{"formula": "a Si vacancy near the interface of HfO2/SiO2 on Si(001)", "case": "4.4 Å into the Si from interface 1, the upper (001) face of Si against SiO2, at a site bonded to 4 Si", "xc": "HSE06 hybrid DFT", "remark": "one site in one model; a metastable level; a nearby site is lower; a lower state of another sort isn't counted; a broken-symmetry spin state; this method missed its lab check", "+1/0 CTL with respect to the VBM of Si [eV]": 0.10, "trap level depth E_c − E_t for the +1/0 transition, relative to E_c of silicon [eV]": 1.03, "defect level (+1/0) above E_V of a-SiO2 [eV]": 4.06, "(+1/0) charge transition level below the CBM of amorphous SiO2 [eV]": 3.41, "defect level (+1/0) above E_V of a-HfO2 [eV]": 3.31, "(+1/0) charge transition level below the CBM of amorphous HfO2 [eV]": 2.25}